Simulation summary

When the (10-10) surface plane of molybdenum monophosphide (P63/mmc, hexagonal) (film 11.1 angstroms in thickness) is calculated with PW91, the near-Fermi-level density of states (DOS, window half-width ≈ 0.2 eV) is 0.520 states/eV per atom.
When Co3Ni (P4/mmm, tetragonal) is calculated with PBEsol, the bulk modulus K is 238 GPa.
When PtNi2 (P-3m1, trigonal) (-3% biaxial strain in the (0001) plane ({111} of the parent cubic lattice)) is calculated with rSCAN, the near-Fermi-level density of states (DOS, window half-width ≈ 0.4 eV) is 1.157 states/eV per atom, the near-EF spin polarization is -73.00 % and the highest spin moment of any atom is 0.829 Bohr magnetons.
We ran r²SCAN on Sc2BC2 (Fmmm, orthorhombic) and found that its near-Fermi-level density of states (DOS, window half-width ≈ 0.4 eV) is 0.341 states/eV per atom.
We ran PBEsol on the (100) surface plane of TiNiSi2 (Pmn21, orthorhombic) (film 7.6 angstroms in thickness) and found that its work function Φ is 4.35 eV.
Measurements on CdFe2O4 (Fd-3m) find a formation enthalpy of -1069.8 kJ/mol. We ran SCAN on spinel CdFe2O4 (Fd-3m) (remark: doubtful: it includes the strain energy of another functional's geometry) and found that its formation energy is -1.53 eV per atom.
We ran r²SCAN on the (101) surface of Ni2TlS2 (I4/mmm) (7.1 Å film) and found that its surface energy per unit area is 0.41 J/m2.
We ran HSE06@PBE on the (010) surface plane of InGaPAs (Pm, monoclinic) (film 18.3 angstroms in thickness) and found that its IP is 5.39 eV.
When Cd2MgS3 (P3m1) is calculated with HSE06@PBE, the calculated Eg (direct) is 2.545 eV.
When the point defect Ir_Pt (site 4 of 4) in Fe4Pt5Ni7 (Cmm2, orthorhombic) (Ir doping level: 20%) is calculated with AM05 (remark: doubtful), the total spin moment per cell is 18.51 Bohr magnetons.
When the point defect Lu_Zr (site 2 of 2) in HfZr3O8 (Amm2, orthorhombic) (1 out of 6) is calculated with HSE06, the calculated largest eigenvalue gap in the neighborhood of the Fermi level is 5.497 eV, the calculated energy separation between the highest filled and lowest empty states is 0.000 eV, the total spin moment per cell is 1 Bohr magnetons and the highest spin moment of any atom is 0.083 Bohr magnetons.
When an ultrathin sheet of TiSn2Se6 (R-3, rhombohedral) (layer number N = 1) is calculated with LDA, the work function Φ is 6.09 eV.
We ran PET-MAD-S 1.6 (machine-learned potential) on the point defect Ga_As⁰ in CuPt-ordered Ga2PAs (28-atom supercell, referenced to the pure elements) and found that its formation enthalpy is 2.19 eV.
We ran r2SCAN+rVV10 on Al2TaNbO8 (Cm, monoclinic) and found that its formation energy is -2.94 eV per atom.
We ran SevenNet-0 (machine-learned potential) on Ba2TiNbO6 (P4/mmm, tetragonal) and found that its bulk modulus K is 155 GPa.
When the point defect Ti_Mo in β-molybdenum digermanide (I4/mmm, tetragonal) (biaxial ε∥ = +1% on (001), doping level 1/9) is calculated with PBE (remark: doubtful: it includes the strain energy of another functional's geometry), the substitution energy is -0.56 eV.
We ran HSE06 on the point defect Te_Se in NaCrSe2 (R-3m, rhombohedral) (1 out of 14) and found that its calculated largest eigenvalue gap in the neighborhood of the Fermi level is 1.329 eV, its calculated energy separation between the highest filled and lowest empty states is 1.329 eV, its total spin moment per cell is 21 Bohr magnetons and its highest spin moment of any atom is 3.071 Bohr magnetons.
When 2H-tungsten(IV) telluride is calculated with PBE+SOC, the effective mass of electrons is 0.42 m0.
When Cr6CdGe (Pm-3, cubic) is calculated with LAK, the near-Fermi-level density of states (DOS, window half-width ≈ 0.4 eV) is 0.722 states/eV per atom.
We ran r²SCAN on a (100) surface slab of SnBi (around 9 angstroms thick, outermost tin swapped out for germanium) (remark: doubtful) and found that its near-Fermi-level density of states (DOS, window half-width ≈ 0.2 eV) is 0.449 states/eV per atom.
We ran HSE03 on Mn2VPO7 (Cm) (remark: doubtful: it includes the strain energy of another functional's geometry) and found that its mixing energy relative to Mn2V2O7 and Mn2P2O7 in the C2/m structure is -7.385 meV/atom.
We ran PBE+D3(BJ) on a neutral W vacancy in WTaS4 (P-6m2) (24-atom cell) and found that its mean outward relaxation of the nearest neighbours around the defect is 0.037 Å and its max. displacement of host atoms is 0.083 Å.
We ran PET-OMAD-S (machine-learned potential) on the point defect Sb_Sn in SnSiO4 (Cmmm, orthorhombic) (1 out of 4) and found that its substitution energy is 2.05 eV.
We ran PBE+D4 on the (100) surface of CaN2 (I4/mmm) (8.9 Å film) and found that its near-Fermi-level density of states (DOS, window half-width ≈ 0.2 eV) is 0.562 states/eV per atom.
When an ultrathin sheet of TlGaGe2Te2 (R3m, rhombohedral) (layer number N = 1) is calculated with HSE03, the calculated Eg (direct) is 0.195 eV.
We ran PBE on the point defect Ga_Sn in SnSi5Ge6 (C2, monoclinic) (1 out of 4) (remark: doubtful: it includes the strain energy of another functional's geometry) and found that its substitution energy is -0.20 eV.
We ran PBE+D3 on a neutral As vacancy (site 5 of 8) in Al3Ga5As8 (P1) (32-atom cell) and found that its calculated largest eigenvalue gap in the neighborhood of the Fermi level is 0.379 eV and its calculated energy separation between the highest filled and lowest empty states is 0.000 eV.
When the (010) surface plane of GeSiN2O (Cc, monoclinic) (film 11.3 angstroms in thickness) is calculated with PBE0@PBE, the calculated band gap is 4.65 eV.
We ran LDA on GeSi3C3Sn (P3m1) and found that its formation energy is 0.38 eV per atom.
When a sheet of Zn6P3I2Cl is calculated with LDA (remark: doubtful), the electron affinity is 3.34 eV.
When the point defect Au_Ag⁰ in AuAg (R-3m, rhombohedral) (32-atom host supercell) is calculated with PBE, the near-Fermi-level density of states (DOS, window half-width ≈ 0.4 eV) is 0.282 states/eV per atom.
As measured, NbSe2 (P63/mmc) has a band gap of 0 eV (a metal, no gap). We ran PBE+D3(BJ) on niobium(IV) selenide (P63/mmc, hexagonal) and found that its calculated band gap is 0.00 eV.